| Formula | Symmetry | Method | Valence spin splitting [meV] | Valence spin splitting coefficient α [eV Å] | Conduction spin splitting [meV] | Conduction spin splitting coefficient α [eV Å] |
|---|---|---|---|---|---|---|
| C11H11N5O5 | #2 | r2SCAN with spin–orbit coupling | 0.00 | 0.00 | 0.00 | 0.00 |